- ordered MgS0.25Te0.75 [Cm], under biaxial strain of +2% in the (001) plane: r²SCAN longest S bond length in the first coordination shell 2.581 angstrom, strain along the (001) plane normal -2.381 %
- BiInSb2S6 [Cm], pressure: 8 GPa: r2SCAN+D3(BJ) longest S bond length in the first coordination shell 2.972 angstrom, relative change in volume ΔV/V_0 -13.41 %
- Cu2CdGeSSe3 [Cm], pressure: 3 GPa: r²SCAN longest S bond length in the first coordination shell 2.534 angstrom, relative change in volume ΔV/V_0 -4.000 %
- Ag2CdSnS4 [Pm], uniaxial [100] strain of +4.5%: r²SCAN longest S bond length in the first coordination shell 2.747 angstrom, average strain perpendicular to the loading direction -1.655 %
- YSF [Pnma]: r²SCAN longest S bond length in the first coordination shell 3.046 angstrom
- AuAlS2 [P2/c], +2.25% uniaxial strain along [001]: HSE06 longest S bond length in the first coordination shell 2.477 angstrom, average strain perpendicular to the loading direction -0.405 %
- InS [Pnnm], under biaxial strain of -3% in the (010) plane: r²SCAN longest S bond length in the first coordination shell 2.549 angstrom, strain along the (010) plane normal 1.186 %
- BiSBr [P2_1/m], under biaxial strain of +0.8% in the (100) plane: HSE06+D3 longest S bond length in the first coordination shell 2.737 angstrom, strain along the (100) plane normal -1.378 %